First-principles data

PBE+D3(BJ) predicts that MnBi2Se2Te2 (space group P1, no. 1) has a largest spin moment on one atom of 4.147 μB.
DFT-PBE gives WMoSb2(11-20) surface (space group P-6m2, no. 187) (3.6 Å thick) a mean distance to the nearest neighbour of 2.778 Å, a distance between the film's outermost nuclei of 2.902 Å and a shortest distance between two atoms of 2.775 Å.
optB88-vdW gives hexagonal Y2O3(0001) surface (space group P-3m1, no. 164) (11.6 Å thick) an electron affinity of 2.20 eV. Experiment gives Y2O3 (Ia-3) an electron affinity of 1.84 eV.
DFT-PBE predicts that a substitutional Sc impurity at the Sr site (Sc_Sr) in Sr2ZnN2 (space group I4/mmm, no. 139) (on 1 of 10 sublattice sites) (remark: doubtful: it includes the strain energy of another functional's geometry) has a substitution energy of -0.56 eV.
DFT (LDA) predicts that NbWTe4 (space group Cm, no. 8) has a density of states within about 0.4 eV of the Fermi level of 0.468 states/eV per atom.
DFT-HSE06 gives a neutral O interstitial in calcite-type FeBO3 (space group R-3c) (40-atom cell) a calculated widest gap near the Fermi level of 3.530 eV, a calculated gap between filled and empty levels of 3.530 eV, a net spin moment of the cell of 0.000 μB and a largest spin moment on one atom of 4.075 μB.
DFT (LDA) gives a nanosheet of Ge2Sc2Se5 (space group P-3m1, no. 164) (2 ML) an ionization potential of 6.00 eV.
PBE+U gives a neutral vacancy on the Hf sublattice (v_Hf) (site 1 of 2) in Hf2TiVO8 (space group P1, no. 1) (calculated in a cell of 36 atoms) a net spin moment of the cell of 1 μB and a largest spin moment on one atom of 0.830 μB.
DFT-PBE predicts that a substitutional Ga impurity at the Si site (Ga_Si) (site 1 of 2) in GeSi5N8 (space group I-4, no. 82) (on 1 of 10 sublattice sites) has a substitution energy of 3.00 eV.
DFT-r2SCAN gives TiTaNb4N6 (space group P3m1, no. 156) a lattice constant a of 2.943 Å and a lattice constant c of 17.08 Å.
PBE+D4 gives AgHF2(10-10) surface (space group R-3m, no. 166) (6.7 Å thick) a calculated smallest direct gap of 1.031 eV.
DFT-PBE gives TaNbTe8 (space group P422) (remark: doubtful) an elastic constant C44 of 12.90 GPa, a Poisson's ratio (Hill average) of 0.251, a longitudinal speed of sound in a polycrystal of 2.884 km/s, a transverse speed of sound in a polycrystal of 1.664 km/s and an elastic Debye temperature of 175.9 K.